First-principles data

Task: estimate the rev-vdW-DF2 result for the band of the rock of CH3 bonded to Si (the 2nd highest in wavenumber of 3 such; one mode per cell) at the reacting site after the step O-H* + O-SiMe2(NMe2)* → (O)2SiMe2* + HNMe2 (earlier: SiMe2(NMe2)2 binds at O-H and loses NMe2 as HNMe2) on amorphous SiO2 with 4.1 OH per nm² (1.5 nm² cell) (remark: such values missed their lab check in r2SCAN+rVV10; one small patch, and a learned potential made the glass; the product may have lower forms).
Answer: harmonic wavenumber 730 1/cm